Calculated properties

KHfSe2F in P21/m was studied in r2SCAN+rVV10, where its mean electron effective mass equals 0.64 m_e.
K<sub>2</sub>InPuO<sub>6</sub> (potassium indium plutonium oxide) in Fm-3m was studied in DFT (r2SCAN), where its mean electron effective mass equals 19.00 m_e.
K<sub>3</sub>Pr<sub>2</sub>TmTe<sub>6</sub> (potassium praseodymium thulium telluride) in C2/m was studied in r2SCAN+rVV10, where its mean electron effective mass equals 0.50 m_e.
Hg4CdF10 in I4/m was studied in DFT (r2SCAN), where its mean electron effective mass equals 0.35 m_e.
HgAl<sub>2</sub>Cl<sub>8</sub> (mercury aluminum chloride) in C2/c was studied in r2SCAN+rVV10, where its mean electron effective mass equals 1.30 m_e.
Within DFT (r2SCAN), PbHfS3 in Pnma is found to have a mean electron effective mass of 0.75 m_e.
Within DFT (r2SCAN), Fr<sub>2</sub>AgF<sub>8</sub> (francium silver fluoride) in I4/mmm is found to have a mean electron effective mass of 36.00 m_e.
Nd<sub>2</sub>NCl<sub>3</sub> in Pbcn was studied in DFT (r2SCAN), where its mean electron effective mass equals 0.98 m_e.
Within DFT (r2SCAN), KHf<sub>2</sub>N<sub>3</sub> (potassium hafnium nitride) in Cmcm is found to have a mean electron effective mass of 0.31 m_e.
Within DFT (r2SCAN), Ti<sub>2</sub>NiRuSb<sub>2</sub> (titanium nickel ruthenium antimonide) in I-42d is found to have a mean electron effective mass of 1.10 m_e.
Na<sub>2</sub>HoErS<sub>4</sub> (sodium holmium erbium sulfide) in P2/m was studied in DFT (r2SCAN), where its mean electron effective mass equals 0.55 m_e.
NaCa<sub>2</sub>SbCl<sub>8</sub> in P2/m was studied in r2SCAN+rVV10, where its mean electron effective mass equals 1.00 m_e.
Within DFT (r2SCAN), beta-barium fluorozirconate is found to have a mean electron effective mass of 9.90 m_e.
Rb<sub>2</sub>UTaO<sub>6</sub> (rubidium uranium tantalum oxide) in Fm-3m was studied in r2SCAN+U, where its mean electron effective mass equals 2.30 m_e.
NaTl2F7 in R-3m was studied in DFT (r2SCAN), where its mean electron effective mass equals 0.50 m_e.
Within r2SCAN+U+rVV10, TlMoOI<sub>4</sub> in C2 is found to have a mean electron effective mass of 3.70 m_e.
BiCuZrS4 in Imma was studied in DFT (r2SCAN), where its mean electron effective mass equals 0.41 m_e.
CsTmMo<sub>2</sub>O<sub>8</sub> (cesium thulium molybdenum oxide) in P-3m1 was studied in DFT (r2SCAN), where its mean electron effective mass equals 1.60 m_e.
Within DFT (r2SCAN), Ba2ZnRhO6 in Fm-3m is found to have a mean electron effective mass of 1.80 m_e.
Within DFT (r2SCAN), ordered Mg<sub>0.2</sub>Cd<sub>0.8</sub>O in I4/mmm is found to have a mean electron effective mass of 0.20 m_e.
Within DFT (r2SCAN), CaInGaF<sub>6</sub> (calcium indium gallium fluoride) in P312 is found to have a mean electron effective mass of 0.66 m_e.
CaMg30TiO32 in P4/mmm was studied in r2SCAN+U, where its mean electron effective mass equals 0.37 m_e.
LaErO<sub>3</sub> (lanthanum erbium oxide) in Pnma was studied in DFT (r2SCAN), where its mean electron effective mass equals 3.00 m_e.
ZnAlPS in R3m was studied in DFT (r2SCAN), where its mean electron effective mass equals 0.38 m_e.